PdNiF6 in R-3
functional: WC
magnetization M: 0.25 Bohr magnetons per atom
experiment: saturation moment per atom 0.177 μB (LiSbF6 type, 4.2 K, magnetization vs 1/H)

rhombohedral FrOsF6 in R-3m, #166, biaxially strained by +1% in the (10-10) plane
functional: DFT-PBEsol
magnetization M: 0.38 Bohr magnetons per atom

cubic VMnIn2 in F-43m, #216
functional: HISS
magnetization M: 2.20 Bohr magnetons per atom

monoclinic Re3FeB4 in Pm, #6
functional: AM05
magnetization M: 0.24 Bohr magnetons per atom

DyYV2O8 in I-4m2
functional: PBEsol+SOC
magnetization M: 0.41 Bohr magnetons per atom

cubic VS2 (vanadium disulfide) in Pa-3, #205, fixed MnS2 cell
functional: DFT (LDA)
magnetization M: 0.86 Bohr magnetons per atom

cubic Ce6Ga2ON in Fm-3m, #225
functional: DFT-r2SCAN
magnetization M: 0.60 Bohr magnetons per atom

B2 MnPd, [110], [001] shear strain component = +3.6%
functional: PBEsol+SOC
remark: not the ground state
magnetization M: 2.20 Bohr magnetons per atom